Hf3GeO8 [I-42m] was studied in DFT (r2SCAN), where its net magnetic moment μ equals 0.00 μB per atom.
Within vdW-DF3-opt2, yttrium sesquichloride [C2/m] is found to have a net magnetic moment μ of 0.00 μB per atom.
Ba4Cu2O7 (barium copper oxide) [Cmmm] was studied in DFT (r2SCAN), where its net magnetic moment μ equals 0.00 μB per atom.
AlV4Te8 (aluminum vanadium telluride) [C2/m] was studied in r²SCAN+rVV10 (remark: the magnetic order is undecided), where its net magnetic moment μ equals 0.55 μB per atom.
Ta3Se2 [I4/mmm] was studied in rev-vdW-DF2, where its net magnetic moment μ equals 0.00 μB per atom.
EuGe2-type calcium disilicide was studied in r²SCAN+rVV10, where its net magnetic moment μ equals 0.00 μB per atom.
Cd24Be5GeSe30 [C2] was studied in HSEsol, where its net magnetic moment μ equals 0.00 μB per atom.
Within r²SCAN+rVV10, cadmium diarsenide [Pna21] is found to have a net magnetic moment μ of 0.00 μB per atom.
Within r²SCAN+rVV10, NdAgSn [P63mc] (remark: 4f moments left out) is found to have a net magnetic moment μ of 0.00 μB per atom.
Ca7PdSn16O32 (calcium palladium tin oxide) [Cm] was studied in DFT (r2SCAN) (remark: the magnetic order is undecided), where its net magnetic moment μ equals 0.04 μB per atom.
Within DFT (r2SCAN), CaW5B18 (calcium tungsten boride) [P3m1] is found to have a net magnetic moment μ of 0.00 μB per atom.
Within DFT (r2SCAN), Ti2VPd intermetallic [P42/mmc] is found to have a net magnetic moment μ of 0.00 μB per atom.
Within r²SCAN+rVV10, CsCd2Cl5 (cesium cadmium chloride) [Cmcm] is found to have a net magnetic moment μ of 0.00 μB per atom.
lanthanum copper oxytelluride [P4/nmm] was studied in r²SCAN+rVV10, where its net magnetic moment μ equals 0.00 μB per atom.
GeS2 [I-42d] was studied in DFT (r2SCAN), where its net magnetic moment μ equals 0.00 μB per atom.
BaCa23Ti4O32 (barium calcium titanium oxide) [Cmmm] was studied in r²SCANh, where its net magnetic moment μ equals 0.00 μB per atom.